First-principles data

PBEsol on r2SCAN geometries predicts that Fe migration by the vacancy mechanism in NiAl [Pm-3m] (on Al's site, paired with a vacancy of Al) (remark: not checked against measurements; activation energies built on it missed their lab check) has a migration barrier (in all three dimensions) of 2.41 eV and a top of the highest hop in which the guest moves (above the lowest guest-vacancy pair) of 2.41 eV. RPBE on r2SCAN geometries gives Zn migration by the interstitial mechanism in Ti5Si3 [P63/mcm] (remark: not checked against measurements) a migration barrier (along [001]) of 1.03 eV, a upper bound on the migration barrier (in all three dimensions) of 3.64 eV and a solution energy at the highest saddle (against bulk Zn) of 2.32 eV. PBEsol gives Ge hopping between interstitial positions in zinc-blende gallium arsenide [F4̄3m] (path: the lowest for long-range travel, charge +2) a migration barrier of 1.41 eV. HSE06 predicts that diffusion of the Ge interstitial or interstitialcy in bulk diamond-cubic Si (charge 0) (remark: not checked against measurements) has a migration barrier of 0.68 eV. r2SCAN predicts that Si vacancy in NiSi2 [Fm-3m] (remark: this method missed its lab check on diffusion in compounds) has a migration barrier of 1.40 eV. r2SCAN predicts that the Si adatom on Si-terminated ThSi2-type LaSi2(101) (top atoms shifted to the lowest form found in the cut's own cell) (remark: this method missed its lab check on pure metals' adatoms; a lower path may exist) has a migration barrier (along [010]) of 0.51 eV, an activation energy of diffusion, formation plus migration (along [010], stoichiometric crystal at 300 °C) of 0.77 eV, a migration barrier (across [010]) of 1.15 eV, an activation energy of diffusion, formation plus migration (across [010], stoichiometric crystal at 300 °C) of 1.41 eV and a migration barrier counted from the lowest metastable state on its path (across [010]) of 0.66 eV. r2SCAN gives As hopping between interstitial positions in theta-alumina (path: the lowest for long-range travel along one line, charge -1) (remark: not checked against measurements) a migration barrier of 0.26 eV. r2SCAN predicts that vacancy-assisted Co migration in cubic titanium nitride [Fm3̄m] (substitutional on the N site, paired with V_N) (remark: not checked against measurements; activation energies built on it missed their lab check) has a migration barrier (in all three dimensions) of 2.67 eV and a top of the highest hop in which the guest moves (above the lowest guest-vacancy pair) of 1.00 eV. optB86b-vdW on r2SCAN geometries predicts that Nb migration by the vacancy mechanism in NbN [P-6m2] (self-diffusion) (remark: not checked against measurements; activation energies built on it missed their lab check) has a migration barrier (in all three dimensions) of 3.11 eV.